Computed values

| Compound | Symmetry | Case | Method | Remark | Result | experimental value |
|---|---|---|---|---|---|---|
| trigonal ordered In₀.₅Ga₀.₅S₀.₂₅Se₀.₇₅ | P3m1 | zinc atom occupying an indium lattice site (next to 1 Ga and 3 Se), substituted fraction x = 1/8 | DFT-PBE | - | computed widest gap near the Fermi level 0.290 eV; computed gap between filled and empty levels 0.000 eV | - |
| trigonal GaInNAs(112̄0) surface | P3m1 | 3.5 Å slab | DFT (LDA) | - | ionization energy 5.33 eV | - |
| Hf3Zr2TiN6 | C2/m | - | MACE-MPA-0 (machine-learned potential) | without LO-TO splitting | highest zone-center phonon frequency 515 cm-1 | - |
| rhombohedral InGdN₂ | R3̄m | neutral gadolinium antisite on the indium site, 28-site supercell, all Δμ = 0 relative to the elemental phases | SevenNet-l3i5 (machine-learned potential) | - | formation energy -3.10 eV | - |
| monoclinic Pd₃TaTi₂SiGe₂ | Pm | - | DFT-r2SCAN | - | density 9.216 g/cm³; mean distance to the nearest neighbour 2.517 Å; lattice constant a 6.498 Å; lattice constant b 3.774 Å; lattice constant c 6.504 Å; β of the conventional cell 119.7 ° | - |
| monoclinic Ga₄Ca | C2/m | - | revTPSS | - | density of states within about 0.4 eV of the Fermi level 0.233 states/eV per atom | - |
| orthorhombic NbTaHfC₃(010) surface | Imm2 | 4.5 Å slab | DFT-PBE | - | density of states within about 0.2 eV of the Fermi level 0.375 states/eV per atom | - |
| trigonal H₂P₂ZrO₆ | P3̄m1 | atomically thin sheet, 2-layer | PBE+D3(BJ) | - | cleavage energy 0.29 J/m2 | - |
| cubic strontium hexaboride | Pm3̄m | - | DFT-r2SCAN | - | lattice constant a 4.191 Å; density 3.441 g/cm³; mean distance to the nearest neighbour 1.901 Å; shortest distance between two atoms 1.703 Å | a = 4.2 Å (CaB6 type (D21)), density 3.39 g/cm³ (288 K) |
| orthorhombic ordered Sn₀.₅Ge₀.₅S₀.₅Se₀.₅ | Pmc2₁ | - | DFT (LDA) | - | hole mass (harmonic mean over directions) 0.372 m_e | - |
| rhombohedral zinc silicon nitride(112̄0) surface | R3̄m | 8.5 Å slab | revPBE+D3(BJ) | doubtful: it includes the strain energy of another functional's geometry | surface energy 3.15 J/m2 | - |
| rhombohedral cadmium silicon arsenide(112̄0) surface | R3m | 4.1 Å slab | DFT-PBEsol | - | computed band gap 1.08 eV | bulk CdSiAs2 (chalcopyrite, I-42d): band gap 1.55 eV (298 K, direct) |
| orthorhombic zirconium diarsenide | Pnma | germanium atom occupying an arsenic lattice site (7-fold site), x_Ge = 12.5% | DFT-PBEsol | - | density of states within about 0.4 eV of the Fermi level 0.261 states/eV per atom | - |
| cubic ordered NaBr₀.₂₅Cl₀.₇₅ | Pm3̄m | - | DFT-PBE | doubtful: it includes the strain energy of another functional's geometry | energy of mixing from NaCl and NaBr in the Fm-3m structure 9.056 meV/atom | - |
| monoclinic SnHfS₂Se₂ | P2/m | - | PBE+D3(BJ) | - | volume 23.6 Å³/atom | - |
| orthorhombic ordered LaAl₁.₅In₀.₅ | Pmm2 | mercury atom occupying an aluminum lattice site (next to 3 Al), substituted fraction x = 1/12 | DFT-PBE | - | density of states within about 0.4 eV of the Fermi level 0.572 states/eV per atom | - |
| GaAl2 | C2/c | (001) surface, 11.5 Å film | PBE+D4 | doubtful | density of states within about 0.2 eV of the Fermi level 0.558 states/eV per atom | - |
| MoFeSi₂ | - | (001) thin film, approximately 9 Å thick, indexed in the ordered unit cell, with Ta on the outermost Mo sites | DFT-PBE | - | net magnetic moment 0.15 μB/atom | - |
| tetragonal ordered Ta₀.₅Nb₀.₅C(110) surface | P4/mmm | 6.7 Å slab | DFT-PBEsol | - | surface energy 1.78 J/m2 | - |
| hexagonal BiHg₂K₂Sb | P6̄m2 | silver atom occupying a mercury lattice site (next to 3 Sb), substituted fraction x = 1/8 | DFT-PBE | doubtful | net spin moment of the cell 0.000 μB; largest spin moment on one atom 0.000 μB | - |
| rhombohedral dicalcium nitride(112̄0) surface | R3̄m | 8.9 Å slab | DFT (LDA) | doubtful: it includes the strain energy of another functional's geometry | surface energy 0.94 J/m2 | - |
| α-platinum dioxide | P3̄m1 | atomically thin sheet, 5-layer | WC | - | ionization energy 7.13 eV | - |
| wurtzite ZnO | P63mc | (10-10) surface, 5.6 Å film | SevenNet-l3i5 (machine-learned potential) | - | surface energy 0.79 J/m2 | - |
| orthorhombic FeMnSeTe | Pmm2 | atomically thin sheet, number of layers: 1 | DFT (LDA) | doubtful | work function 4.19 eV | - |